First-principles data

We ran r2SCAN meta-GGA on an O atom (bonded to 2 In and 1 Zn; 2.98 Å from the defect) at interstitial H (charge +1; as a hydroxyl; nearest metals Zn at 2.4 Å, In at 2.5 Å, Zn at 2.6 Å, In at 2.7 Å and Ga at 3.0 Å) in a-In–Ga–Zn–O with cation ratio In:Ga:Zn = 4:2:3 (remark: not checked against measurements; a learned potential made the glass; without the cell's charged background, about 0.2 eV higher per unit of positive charge; with the core hole its sign may differ) and found that its initial-state chemical shift of the O 1s binding energy from its mean in the defect-free film is 0.23 eV and its change in the atom's initial-state O 1s binding energy on introducing the defect is 0.09 eV.
When a near-interface O dangling-bond defect (O bonded to two Al) with additional H in a-Al2O3/monolayer MoS2 (1.2 angstroms inside the Al2O3 (amorphous) from interface 1) is calculated with r2SCAN+rVV10 (remark: one site in one model; a lower structure may be missing; not checked against measurements), the binding energy of H relative to a free H atom (positive if bound), charge state 0 before and after binding is 5.27 eV, the binding energy (positive if bound) relative to a free H atom (Fermi level at the VBM of monolayer MoS2) is 5.27 eV, the binding energy (positive if bound) relative to a free H atom (Fermi level at mid-gap of monolayer MoS2) is 4.55 eV and the binding energy (positive if bound) relative to a free H atom (Fermi level at the CBM of monolayer MoS2) is 3.69 eV.
When the reaction Ir(Cp)* → Ir* + (Cp)* on Al/Ir-terminated IrAl(110) is calculated with rev-vdW-DF2 (remark: this method puts whole depositions too far uphill), the ΔE_rxn (species adsorbed separately) is 1.02 eV.
We ran B2GP-PLYP-D3(BJ)//ωB97X-D3(BJ) on the gas-phase dissociative electron attachment e⁻ + SiMe3(NH2) → SiMe3⁻ + NH2 (remark: not checked against measurements) and found that its thermodynamic energy threshold E_thr at 0 K is 3.81 eV.